Calculated properties

| Compound | Symmetry | Case | Theory | Near-Fermi-level density of states (DOS, window half-width ≈ 0.4 eV) [states/eV per atom] |
|---|---|---|---|---|
| monoclinic Ca6Au5Cu | C2/m | neutral Cu antisite on the Au site (site 3 of 3), periodic cell with 36 atoms | SCAN+rVV10 | 0.623 |